First-principles data

r²SCAN+rVV10 run on EuHg10MgS8Se4 in P1 finished: density = 7.33 g/cm³, energy above competing phases = 82 meV/atom, cohesive energy = 2.44 eV/atom